Computed values

a wurtzite Zn₀.₆₇Mg₀.₃₃O(0001) film sandwiched between Al-terminated NiAl(001) electrodes under short-circuit conditions (8 cation planes thick, ordered alloy with zigzag chains of the rarer cation, CsCl-type NiAl strained to fit the film, single domain, planes counted from the interface that the polarization points away from) was studied in r2SCAN+rVV10 (remark: not checked against measurements; an interface reacted), where its density of states at the Fermi level in cation plane 1 equals 0.017 per eV per cation, its density of states at the Fermi level in cation plane 2 equals 0.011 per eV per cation, its density of states at the Fermi level in cation plane 3 equals 0.011 per eV per cation, its density of states at the Fermi level in cation plane 4 equals 0.010 per eV per cation, its density of states at the Fermi level in cation plane 5 equals 0.0074 per eV per cation and its density of states at the Fermi level in cation plane 6 equals 0.0065 per eV per cation.
Within r2SCAN+rVV10, a wurtzite Al₀.₆₇Sc₀.₃₃N(0001) capacitor with short-circuited Mo(110) electrodes (8 cation planes thick, ordered alloy with zigzag chains of the rarer cation, at -1% biaxial strain, bcc Mo strained to fit the film, abrupt single-domain model, planes counted from the interface that the polarization points away from) (remark: not checked against measurements; the electrode is strained by up to 5.3%) is found to have a density of states at the Fermi level in cation plane 1 of 0.041 per eV per cation, a density of states at the Fermi level in cation plane 2 of 0.0045 per eV per cation, a density of states at the Fermi level in cation plane 3 of 0.00055 per eV per cation, a density of states at the Fermi level in cation plane 4 of 9.6e-05 per eV per cation, a density of states at the Fermi level in cation plane 5 of 0.00021 per eV per cation and a density of states at the Fermi level in cation plane 6 of 0.00097 per eV per cation.
Within r2SCAN+rVV10, the Ru/o-HfO₂/Ru stack in short circuit ((111)-oriented Pca2_1 film, (0001)-oriented metal) (6 cation planes thick, hcp Ru strained to fit the film, abrupt single-domain model, polarization counted from cubic fluorite, with 1 O added for each outermost cation at its top interface, polarized toward the top interface, planes counted from the interface that the polarization points away from) (remark: not checked against measurements) is found to have a density of states at the Fermi level in cation plane 1 of 0.082 per eV per cation, a density of states at the Fermi level in cation plane 2 of 0.0040 per eV per cation, a density of states at the Fermi level in cation plane 3 of 0.00018 per eV per cation, a density of states at the Fermi level in cation plane 4 of 6.6e-05 per eV per cation, a density of states at the Fermi level in cation plane 5 of 0.00083 per eV per cation and a density of states at the Fermi level in cation plane 6 of 0.016 per eV per cation.
Within r2SCAN+rVV10, the Mo/o-Hf₀.₅Zr₀.₅O₂/Mo stack in short circuit ((001)-oriented Pca2_1 film, (110)-oriented metal) (8 cation planes thick, ordered alloy, bcc Mo strained to fit the film, abrupt single-domain model, polarization counted from cubic fluorite, polarized from bottom to top, with one added O atom in the bottom electrode, one per 79 Å², neutral cell, planes counted from the interface that the polarization points away from) (remark: not checked against measurements) is found to have a density of states at the Fermi level in cation plane 1 of 0.094 per eV per cation, a density of states at the Fermi level in cation plane 2 of 0.0055 per eV per cation, a density of states at the Fermi level in cation plane 3 of 0.00034 per eV per cation, a density of states at the Fermi level in cation plane 4 of 3.1e-05 per eV per cation, a density of states at the Fermi level in cation plane 5 of 5.3e-05 per eV per cation and a density of states at the Fermi level in cation plane 6 of 0.00068 per eV per cation.
the W/o-ZrO₂/W stack in short circuit ((001)-oriented Pca2_1 film, (110)-oriented metal) (8 cation planes thick, bcc W strained to fit the film, abrupt single-domain model, polarization counted from cubic fluorite, with 1 O added for each outermost cation at its top interface, polarized toward the top interface, planes counted from the interface that the polarization points away from) was studied in r2SCAN+rVV10 (remark: not checked against measurements), where its density of states at the Fermi level in cation plane 1 equals 0.088 per eV per cation, its density of states at the Fermi level in cation plane 2 equals 0.0059 per eV per cation, its density of states at the Fermi level in cation plane 3 equals 0.00031 per eV per cation, its density of states at the Fermi level in cation plane 4 equals 2.4e-05 per eV per cation, its density of states at the Fermi level in cation plane 5 equals 2e-05 per eV per cation and its density of states at the Fermi level in cation plane 6 equals 0.00020 per eV per cation.
Within r2SCAN+rVV10, a shorted capacitor of tetragonal (P4mm) PbTiO3 (001) between Au(001) electrodes (16 cation planes thick, ending in TiO2 below and PbO above, fcc Au strained to fit the film, abrupt single-domain model, polarized toward the top interface, planes counted from the interface that the polarization points away from) (remark: not checked against measurements; the electrode is strained by up to 5.7%) is found to have a density of states at the Fermi level in cation plane 1 of 0.018 per eV per cation, a density of states at the Fermi level in cation plane 2 of 0.0052 per eV per cation, a density of states at the Fermi level in cation plane 3 of 0.0013 per eV per cation, a density of states at the Fermi level in cation plane 4 of 0.00029 per eV per cation, a density of states at the Fermi level in cation plane 5 of 6.6e-05 per eV per cation and a density of states at the Fermi level in cation plane 6 of 2.4e-05 per eV per cation.
a wurtzite AlN(0001) film sandwiched between Ti-terminated TiN(111) electrodes under short-circuit conditions (8 cation planes thick, rock-salt TiN strained to fit the film, abrupt single-domain model, with 1/3 N added for each outermost cation at its top interface, polarized away from the top interface, planes counted from the interface that the polarization points away from) was studied in r2SCAN+rVV10 (remark: not checked against measurements), where its density of states at the Fermi level in cation plane 1 equals 0.011 per eV per cation, its density of states at the Fermi level in cation plane 2 equals 0.00076 per eV per cation, its density of states at the Fermi level in cation plane 3 equals 7.9e-05 per eV per cation, its density of states at the Fermi level in cation plane 4 equals 1e-05 per eV per cation, its density of states at the Fermi level in cation plane 5 equals 2.8e-05 per eV per cation and its density of states at the Fermi level in cation plane 6 equals 0.00023 per eV per cation.
monoclinic P21/c ZrO₂ (001) sandwiched between Ta-terminated TaN(111) electrodes under short-circuit conditions (8 cation planes thick, clamped to the polar phase's lattice, twofold axis a along the polar phase's long axis, rock-salt TaN strained to fit the film, abrupt single-domain model, planes counted from an interface, mean of both sides) was studied in r2SCAN+rVV10 (remark: not checked against measurements), where its density of states at the Fermi level in cation plane 1 equals 0.15 per eV per cation, its density of states at the Fermi level in cation plane 2 equals 0.010 per eV per cation, its density of states at the Fermi level in cation plane 3 equals 0.00098 per eV per cation and its density of states at the Fermi level in cation plane 4 equals 0.00011 per eV per cation.